At the rev-vdW-DF2//r2SCAN+rVV10 level, initially bare Nb(110), after adsorbing 13.0 F per nm² (0.92 nm² cell) (remark: r2SCAN+rVV10 missed its lab check on level shifts) shows a work function (WF) of 5.13 eV and a work-function difference, modified minus unmodified surface of 0.41 eV. According to rev-vdW-DF2, an adlayer of OH on the Al-terminated (110) surface of D0₂₃-type ZrAl3 (1.47 nm² cell) (remark: the surface itself rearranges) has a surface work function at 10.2 adsorbates/nm² of 2.61 eV, a q_Bader per adsorbate (average, 10.2 nm⁻²) of -0.93 e, a surface work function at 12.2 adsorbates/nm² of 2.67 eV, a q_Bader per adsorbate (average, 12.2 nm⁻²) of -0.91 e, a surface work function at 14.3 adsorbates/nm² of 2.61 eV and a q_Bader per adsorbate (average, 14.3 nm⁻²) of -0.89 e. At the RPBE on rescaled r2SCAN geometries level, a free-standing [100] nanowire (d = 2.04 nm) of Ir [Fm-3m] (88 atoms per repeat) (remark: this method missed its lab check on elements' work functions) shows a WF of 4.98 eV. At the rev-vdW-DF2 level, H adlayer on the Rh(100) surface (1.16 nm² cell) shows a surface work function at 16.3 adsorbates/nm² of 5.67 eV, a q_Bader per adsorbate (average, 16.3 nm⁻²) of -0.11 e, a surface work function at 21.5 adsorbates/nm² of 5.50 eV, a q_Bader per adsorbate (average, 21.5 nm⁻²) of -0.07 e, a surface work function at 23.2 adsorbates/nm² of 5.37 eV and a q_Bader per adsorbate (average, 23.2 nm⁻²) of -0.06 e. According to rev-vdW-DF2, an adlayer of Me-amd on Al/Cu-terminated η2-CuAl(001) (axes b < c < a) (1.23 nm² cell, Me-amd: N,N'-dimethylacetamidinate) has a surface work function at 0.8 adsorbates/nm² of 3.19 eV, a q_Bader per adsorbate (average, 0.8 nm⁻²) of -0.95 e, a surface work function at 1.6 adsorbates/nm² of 2.64 eV, a q_Bader per adsorbate (average, 1.6 nm⁻²) of -0.96 e, a surface work function at 2.4 adsorbates/nm² of 2.25 eV and a q_Bader per adsorbate (average, 2.4 nm⁻²) of -0.97 e.